First-principles data

transition-state theory on optB88-vdW//r²SCAN+rVV10 run on a-HfO₂ with an OH site density of 6.7 sites/nm², reaction [C4H4N]* + Hf(NMe2)4 → NMe2* + [C4H4N]Hf(NMe2)3 (Hf(NMe2)4 = tetrakis(dimethylamido)hafnium) at a full inhibitor layer of pyrrole (bound by pyrrole + OH* → C4H4N* + H2O; 3.3 per nm²), less one molecule per cell,, 1.19 nm² periodic slab, gas held at 10 Pa (remark: not checked against measurements; from a constrained structure, not a true saddle; one patch of a glass that a learned potential made; the products lie above the transition state; with estimated vibrations) finished: log10 of the rate constant of the reaction from the adsorbed state in s⁻¹ (250 °C) = 1.7